| compound | method | breaking Al-F bond distance at the TS [Å] | ν_imag of the transition state (magnitude, slab frozen) [cm⁻¹] | net adsorbate charge at the transition state from Bader analysis [e] | ZPE correction to the forward barrier [eV] |
|---|---|---|---|---|---|
| AlH2F(ads) → AlH2(ads) + F(ads) on Al-terminated Al3Ta(110) | rev-vdW-DF2 | 2.71 | 107 | -1.21 | -0.03 |
| the reaction Al(N(CH3)2)F* → Al(N(CH3)2)* + F* on Al-terminated γ-TiAl(110) | rev-vdW-DF2 | 3.52 | 79 | -1.65 | -0.02 |